Computed values

HISS run on (101) tetragonal Mg5Y surface (space group P4/mmm), 10.0 Å film finished: density of states within about 0.2 eV of the Fermi energy = 0.575 states/eV per atom
HISS run on Sr3MgIn (space group Cmcm), (001) surface, 8.7 Å film (remark: doubtful) finished: density of states within about 0.2 eV of the Fermi energy = 0.677 states/eV per atom
DFT-PBEsol run on (11-20) trigonal Zr3NbAl2C2 surface (space group P3m1), 6.5 Å film finished: density of states within about 0.2 eV of the Fermi energy = 0.630 states/eV per atom
DFT (r2SCAN) run on (100) tetragonal Au3Ag5 surface (space group I-4m2), 4.1 Å film finished: density of states within about 0.2 eV of the Fermi energy = 0.308 states/eV per atom